DFT results

orthorhombic NaCuHfSe3 (Cmcm, #63) | HSE06 hybrid DFT | net magnetic moment: 0.00 μB/atom
hexagonal Zr6OsIn2 (P-62m, #189) | r2SCAN meta-GGA (remark: the magnetic order is undecided) | net magnetic moment: 0.07 μB/atom